Simulation summary

DFT-r2SCAN predicts that the V-Rh-Zn compound VRh5Zn4 (space group P4/mmm, tetragonal) has a resistivity × MFP, worst axis of 19.4 ×10⁻¹⁶ Ω m² and a spin polarization of the current of -8 %.
DFT-r2SCAN predicts that LaGaV2O8 (space group P-3m1) has a C11 of 176 GPa, a C12 of 102 GPa, a C13 of 74.3 GPa, a C33 of 175 GPa, a C44 of 30.8 GPa and a C14 of 14.2 GPa.
r²SCAN+rVV10 predicts that tantalum diselenide (space group P6_3mc, hexagonal) has a tantalum electric field gradient (V_zz) of -17.6 ×10²¹ V/m², a Ta quadrupolar asymmetry parameter η_Q of 0.01, a magnitude of the Ta quadrupole coupling constant of 1353 MHz and a Ta NQR frequency ν_NQR (highest line) of 290 MHz.
DFT-HSE06 predicts that cerium yttrium sulfide (CeYS2) (space group R-3m, rhombohedral) has a calculated bandgap energy of 0.00 eV.